Computed values

| Compound | Symmetry | Functional | Re(ε) at 633 nm | ε″(633 nm) |
|---|---|---|---|---|
| ZrRh2Cu | Fm-3m | r²SCAN | 3.6 | 17 |
| In₇Pt₂Sc | I4/mmm, #139 | r²SCAN | -4.7 | 21 |